Computed values

When Al2GaInO6 [#8] is calculated with PBE, the electron band mass is 0.29 mₑ.

When AsO6PbSb [#149] is calculated with r2SCAN, the electron band mass is 0.38 mₑ.

When CsH6KRbSc [#216] is calculated with revTPSS, the electron band mass is 0.83 mₑ.

When an ultrathin sheet of GaInSSe is calculated with PBEsol, the electron band mass is 0.20 mₑ.

We ran PBE on HfO12Pb4Ti2Zr [#107] (remark: doubtful) and found that its electron band mass is 0.92 mₑ.

When Br2ClCsPb [#123] is calculated with PBE, the electron band mass is 0.23 mₑ.

When P2SSi2 [#36] is calculated with PBE, the electron band mass is 0.35 mₑ.

We ran PBEsol on Mg3ZnS3O [Amm2] and found that its electron band mass is 0.26 mₑ.

We ran LDA on GaInSe2 [#164] (remark: doubtful: the gap is so narrow that the bands may be inverted) and found that its electron band mass is 0.05 mₑ.

We ran r2SCAN on S3SeTeZn5 [#44] and found that its electron band mass is 0.16 mₑ.

When In2SSe [#186] is calculated with r²SCAN+D3(BJ), the electron band mass is 0.14 mₑ.

When GeO6Ti2 [#5] is calculated with PBE, the electron band mass is 1.81 mₑ.